wurtzite aluminium nitride, substitutional Zn on the Al site; HSE; net spin moment (charge +1) 2 μB; net spin moment (charge 0) 1 μB; net spin moment (charge -1) 0 μB